Computed values

compound	space group	method	energy of mixing from RbTlS and KTlS in the P3m1 structure [meV/atom]
RbKTl2S2	Pm	RPA@r2SCAN	-0.404